Simulation summary

When a H interstitial defect paired with Cl at the S position in 2H-molybdenum(IV) sulfide (P63/mmc, #194) (2H polytype, at the measured lattice, charge 0, atom: Cl with 2 Mo at 2.53 Å and 6 S at 2.85 to 3.26 Å, part of the defect) is calculated with r²SCAN ΔSCF (remark: such values missed their lab check, which had only other elements), the core-level Cl 2p binding-energy shift (relative to Cl on S's site at charge +1) is -1.89 eV, the initial-state part of the Cl 2p shift (relative to Cl on S's site at charge +1) is -1.80 eV and the final-state (screening) part of the Cl 2p shift (relative to Cl on S's site at charge +1) is -0.09 eV.
When a Zr vacancy paired with Cl at the O position in baddeleyite (zirconium oxide) (charge -3, on the O site with 3 Zr at 2.05 to 2.16 Å, atom: Cl with 2 Zr at 2.50 to 2.59 Å and 9 O at 2.74 to 3.15 Å, part of the defect) is calculated with HSE06 ΔSCF on r²SCAN geometries (remark: such values missed their lab check, which had only other elements), the core-level Cl 2p binding-energy shift (relative to Cl on O's site at charge +1) is -1.81 eV.
We ran HSE06 ΔSCF on r²SCAN geometries on Cl at the Se position paired with Cl at the Se position in 2H-tungsten diselenide (P63/mmc, #194) (2H polytype, at the measured lattice, charge 0, atom: Cl with 3 W at 2.52 to 2.53 Å and 6 Se at 3.24 to 3.25 Å, part of the defect) (remark: such values missed their lab check, which had only other elements) and found that its core-level Cl 2p binding-energy shift (relative to Cl on Se's site at charge +1) is -1.32 eV.
We ran r²SCAN ΔSCF on an O vacancy paired with Cl at the O position in cuprite (dicopper oxide) (charge +1, atom: Cl with 4 Cu at 2.14 to 2.28 Å, part of the defect) (remark: such values missed their lab check, which had only other elements) and found that its core-level Cl 2p binding-energy shift (relative to Cl on O's site at charge +1) is -0.36 eV, its initial-state part of the Cl 2p shift (relative to Cl on O's site at charge +1) is -0.31 eV and its final-state (screening) part of the Cl 2p shift (relative to Cl on O's site at charge +1) is -0.05 eV.
We ran HSE06 ΔSCF on r²SCAN geometries on a H interstitial defect paired with Cl at the C position in 4H-silicon carbide (4H polytype, charge 0, on the C site with 4 Si at 1.88 to 1.90 Å, atom: Cl with 4 Si at 2.21 to 2.61 Å, part of the defect) (remark: such values missed their lab check, which had only other elements) and found that its core-level Cl 2p binding-energy shift (relative to Cl on C's site at charge +3) is -1.91 eV.
We ran PBEsol ΔSCF on r²SCAN geometries on Cl on O's site next to a vacancy of O in α-Al2O3 (R-3c) (charge +1, atom: Cl with 4 Al at 2.15 to 2.29 Å and 9 O at 2.64 to 2.78 Å, part of the defect) (remark: such values missed their lab check, which had only other elements) and found that its core-level Cl 2p binding-energy shift (relative to Cl on O's site at charge +1) is -0.23 eV.